{"compound": "amorphous InGaZnO4 with 6.9 OH per nm²", "system": "reaction O-H* + O-Zr(NMe2)3* → (O)2Zr(NMe2)2* + HNMe2 (later ligand exchange; following O-H* + Zr(NMe2)4 → O-Zr(NMe2)3* + HNMe2; the grafted Zr is bonded to one O and one OH of the surface), 1.16 nm² cell", "method": "HSE06-D3(BJ)//r²SCAN+rVV10", "remark": "r2SCAN+rVV10 missed its lab check on barriers; a lower path may exist; may be largely strain; one patch of a glass that a learned potential made; other bonds change too; the saddle may be that of another motion", "E_rev‡, largest minimum-to-saddle rise [eV]": 0.79}
{"compound": "amorphous In-Ga oxide (In:Ga = 1:5)", "system": "O atom (bonded to 1 In and 3 Ga; 2.83 Å from the defect) at an O vacancy holding two H (charge +2; as one H on metal and a hydroxyl; the missing O was bonded to 3 Ga; nearest metals Ga at 1.9 Å, Ga at 2.2 Å, Ga at 2.3 Å, In at 3.5 Å and Ga at 3.7 Å)", "method": "LAK on r²SCAN geometries", "remark": "such values missed their lab check; a learned potential made the glass; the sign means little, as η is near 1", "¹⁷O quadrupolar coupling constant C_Q [MHz]": -2.51}
{"compound": "β-Si3N4(10-10) with surface densities of 4.5 nm⁻² for NH2 and 4.5 nm⁻² for NH", "system": "band of the N-H stretch of hydrogen-bonded NH2 bonded to Hf and Si (one mode per cell) at the reacting site after the step N-H* + Hf(NMe2)4 → N-Hf(NMe2)3* + HNMe2, supercell cross-section 1.3 nm²", "method": "r²SCAN+rVV10", "remark": "not checked against measurements; the product may have lower forms", "IR intensity per cell with the field normal to the surface [km/mol]": 1.4}
{"compound": "amorphous ZrO2 on amorphous Al2O3", "system": "O vacancy (charge 0; 0.1 Å into the amorphous Al2O3 from the interface; nearest its centre are Al at 1.7 Å, Zr at 2.1 Å and Zr at 2.2 Å) in a stack", "method": "PBEsol on HSE06 geometries", "remark": "atoms' shifts narrowly missed their lab check; one small model of the interface", "initial-state Al 2p binding energy shift due to the defect, for a single atom 3.4 Å from the defect centre [eV]": -0.06, "initial-state O 1s binding energy shift due to the defect, for a single atom 3.5 Å from the defect centre [eV]": 0.00, "initial-state Zr 3d binding energy shift due to the defect, for a single atom 3.5 Å from the defect centre [eV]": -0.22}
{"compound": "gaseous CaF2", "system": "name: calcium difluoride", "method": "binary-encounter-Bethe (BEB) theory on G0W0 levels//ωB97X-D3(BJ)", "remark": "not checked against measurements", "total ionization cross section at an incident electron energy of 15 eV [Å²]": 0.561, "total ionization cross section at an incident electron energy of 20 eV [Å²]": 1.75, "total ionization cross section at an incident electron energy of 30 eV [Å²]": 3.35, "total ionization cross section at an incident electron energy of 50 eV [Å²]": 4.87, "total ionization cross section at an incident electron energy of 70 eV [Å²]": 5.41, "total ionization cross section at an incident electron energy of 100 eV [Å²]": 5.54}
{"compound": "bare Ir(111) substrate", "system": "ordered monolayer of the alcohol C18H38O (R-OH → RO* + ½ H2, R = octadecyl)", "method": "optB88-vdW on rev-vdW-DF2 geometries", "remark": "not checked against measurements; a thicker slab probably binds a little more strongly; a small difference, which magnifies errors", "ΔE_rxn per additional molecule for a coverage change from 3.93 to 4.49 nm⁻² (exothermic if negative) [eV]": -1.6, "ΔE_rxn per additional molecule for a coverage change from 4.49 to 5.24 nm⁻² (exothermic if negative) [eV]": -1.3}
{"compound": "zinc-blende GeSi", "space_group": "F-43m", "system": "substitutional Ag on the Ge site (Ag_Ge), modeled as ordered, q = -1 defects at 1E20/cm³, no phonon scattering by electrons or holes", "method": "r²SCAN + T-matrix and Boltzmann transport", "remark": "this method missed its lab check on dopants that give free carriers; rough, as its electronic state depends on the k-points; the real, disordered material conducts heat much less well; sensitive to a small gap between the defect's levels", "lattice thermal conductivity κ_L at 300 K in the mass-only approximation for defect scattering [W m-1 K-1]": 93.6, "κ_lat at 300 K with the defect modeled as a pure force-constant perturbation [W m-1 K-1]": 32.8}
{"compound": "MoSi2", "space_group": "I4/mmm", "system": "cleavage through a sheet of Re on Mo sites in the (001) plane, C11b structure, 2.44 Re per nm² or 1 per 4 primitive cells of the plane, neutral cell, cut between atomic planes 1.33 Å apart, with Si outermost on both sides", "method": "r²SCAN", "remark": "not checked against measurements", "change in relaxed ideal work of fracture per Re atom (energy at the new surface minus that in the bulk, negative if embrittling) [eV]": -0.15, "relative change in relaxed W_sep vs. the pure crystal [%]": -1.2, "Griffith work of fracture after relaxation (both fracture surfaces together) [J/m2]": 4.87}
{"compound": "Ti on Si's site near the interface of SiO2 on Si(001) (model 3)", "system": "site in the amorphous SiO2 film, 1.6 Å off interface 2, CN = 4 (O)", "method": "HISS", "remark": "one site in one model; shallow levels aren't counted", "q for all E_F within the Si band gap [e]": 0.00}
{"compound": "bare Cu(110)", "system": "ordered monolayer of the phosphonic acid C6H7O3P (R-PO(OH)2 → RPO3H* + ½ H2, R = phenyl), 3.19 molecules per nm², 2 per cell", "method": "optB88-vdW on rev-vdW-DF2 geometries", "remark": "not checked against measurements; a thicker slab binds a little more weakly", "reaction energy per molecule relative to the uncoated surface and gas-phase molecules (negative = favorable) [eV]": -2.34}
{"compound": "lead zirconate titanate 50/50", "space_group": "R3m", "system": "substitutional Rh on the Pb site (Rh_Pb), 3a site, CN = 9 (O), d_avg = 2.77 Å", "method": "DD-RSH-CAM", "remark": "less sure for a partly filled d or f shell", "(3+/4+) level relative to the valence band maximum [eV]": 0.56, "(3+/4+) level's depth below the conduction band minimum [eV]": 3.86, "(+/3+) level relative to the valence band maximum [eV]": 0.73, "(+/3+) level's depth below the conduction band minimum [eV]": 3.69, "(0/+) level relative to the valence band maximum [eV]": 1.34, "(0/+) level's depth below the conduction band minimum [eV]": 3.07}
{"compound": "rock-salt magnesia", "system": "N-N pair (N_O–N_O), charge -1, spin 1/2, about D2h symmetry", "method": "PBEsol on HSE06 geometries", "summed spin population Σρ(Mg) [electrons]": 0.07, "summed spin population Σρ(N) [electrons]": 0.83, "summed spin population Σρ(O) [electrons]": 0.10}
{"compound": "Al3InP4", "space_group": "P-43m", "system": "substitutional Mg on the In site (Mg_In), ordered alloy", "method": "r²SCAN", "Q_Bader(Mg), q = -1 [e]": 1.61}
{"compound": "monoclinic zirconium oxide", "space_group": "P21/c", "system": "substitutional Tc on the Zr site (Tc_Zr), charge state -1, total spin 1, approximate point group C1", "method": "DD-PBE0 on HSE06 geometries", "summed spin population Σρ(O) [electrons]": 0.28, "summed spin population Σρ(Tc) [electrons]": 1.69, "summed spin population Σρ(Zr) [electrons]": 0.03}
{"compound": "acid hydrolysis of the Si–C bond in the low-k organosilicate cluster model Si(OH)3-CH3 by aqueous H3O⁺", "system": "extra explicit waters: 4, etchant: 1 M, mechanism: direct (no adduct), path: alternative to the lowest found", "method": "ωB97M-V/SMD//B3LYP-D4", "remark": "this method missed its lab check; probably too high, as the hydronium must stay beside the bond", "maximum Gibbs energy rise from the reactants or any minimum to a later transition state at 25 °C [kJ mol⁻¹]": 173.5}
{"compound": "freestanding (-111)-oriented monoclinic Hf0.5Zr0.5O2 (P21/c) thin film with a thickness of 6 cation layers", "system": "Hf and Zr on alternating cation planes, unpassivated surfaces, 2 Sm_Hf and 1 V_O per 44 Å² supercell, dopants in the next-to-outermost cation layer", "method": "LDA on r²SCAN+rVV10 geometries", "remark": "the same calculation in r2SCAN+rVV10 missed its lab check; includes a move of the O vacancy to the surface", "E_seg relative to the middle of the film (negative means favorable) [eV per Sm]": -0.601}
{"compound": "a single Ge adatom on Si(100)-(2×1), with one Cl on each dimer atom", "method": "rev-vdW-DF2", "remark": "the same calculation in r2SCAN+rVV10 missed its lab check on barriers; the adatom is metastable, as it's lower once it enters or rearranges the surface; it may sink or react before it hops", "lowest-barrier direction's hop activation energy [eV]": 1.117}
{"compound": "reaction of Pt(CH3)Cl(CO)2 with HCl to form PtCl2(CO)2 and CH4 in the gas phase", "method": "ωB97M-V//ωB97X-D3(BJ)", "remark": "this method missed its lab check on transition metals' reaction enthalpies", "ΔH_r(T = 298 K) [kJ mol⁻¹]": -63.6, "free enthalpy of reaction Δ_rG at 100 °C and 1 bar [kJ mol⁻¹]": -57.7, "free enthalpy of reaction Δ_rG at 200 °C and 1 bar [kJ mol⁻¹]": -56.2, "free enthalpy of reaction Δ_rG at 300 °C and 1 bar [kJ mol⁻¹]": -54.5, "free enthalpy of reaction Δ_rG at 400 °C and 1 bar [kJ mol⁻¹]": -52.6}
{"compound": "(101) surface of α-cristobalite SiO2 with a single-silanol density of 4.9 nm⁻²", "system": "Ru atom (in C5H5O3Ru; bonded to 3 C, and to 2 O of the surface) of the adsorbed product of the step O-Ru(C5H5)* + O3 → O-Ru(C5H5O3)* (earlier: RuCp2 binds at O-H and loses Cp as CpH), surface coverage 0.61 nm⁻²", "method": "PBEsol ΔSCF on r²SCAN+rVV10 geometries", "remark": "its lab check passed, but had no case like this; its calibration, in a metal, may not carry over; the product may have lower forms; about the mean of a spin-split line; less sure for a transition metal in a compound", "Ru 3d5/2 BE (vs. E_vac of the adsorbate-free surface, one-point calibration to experiment) [eV]": 286.56}
{"compound": "w-aluminium nitride", "system": "Sc-B pair (Sc_Al–B_Al), charge +1, spin 1/2, about Cs symmetry, nucleus: Sc with 4 N at 2.03 to 2.12 Å, part of the defect, 3.01 Å from the atom with the most spin", "method": "PBEsol on HSE06 geometries", "remark": "transition-metal guests' couplings missed their lab check", "⁴⁵Sc isotropic hfc constant [MHz]": 1.65, "(A_∥ − a_iso)/2 for the ⁴⁵Sc nucleus [MHz]": 0.70}
{"compound": "gaseous CoF(iPr-amd)", "system": "name: (N,N'-diisopropylacetamidinato)fluorocobalt", "method": "B2GP-PLYP-D3(BJ)//ωB97X-D3(BJ)", "remark": "not checked against measurements; spin-contaminated; an electronic state is unsure", "EA_v [eV]": -0.27, "anion vertical detachment energy [eV]": 1.15}
{"compound": "alpha-Al2O3", "space_group": "R-3c", "system": "Zn on Al's site next to interstitial H, net spin 0 μB at charge 0 and 1 μB at charge -1, in a metastable form at charge 0", "method": "HSE", "remark": "one charge is never the lowest (negative U); one vibration describes it poorly; from an extrapolated curve; such barriers missed their lab check, and real ones can be far lower", "E_b,n (classical, CC diagram, q = 0 before capture) [eV]": 0.52, "Marcus barrier for electron capture in charge state 0 [eV]": 0.29}
{"compound": "Be-doped SiGe (F-43m, 7.3×10²⁰ cm⁻³, 3.12% of Ge sites substituted)", "system": "ordered alloy, periodically repeated neutral dopants, lattice constants fixed at the undoped r2SCAN values, no SOC", "method": "HSE06 on r²SCAN geometries", "remark": "this method missed its lab check", "theoretical bandgap shift upon doping, measured between the host-like band edges [eV]": -0.133}
{"compound": "the gas-phase oxidative addition PtCl2(CO) + Cl2 → PtCl4(CO)", "method": "transition-state theory with Eckart tunneling on ωB97M-V//ωB97X-D3(BJ)", "remark": "this method missed its lab check on rates; spin-contaminated; may be far slower at low pressure", "log10 of the per-collision reaction probability at 100 °C in the high-pressure limit": -9.9, "log10 of the per-collision reaction probability at 200 °C in the high-pressure limit": -8.8, "log10 of the per-collision reaction probability at 300 °C in the high-pressure limit": -8.0, "log10 of the per-collision reaction probability at 400 °C in the high-pressure limit": -7.5}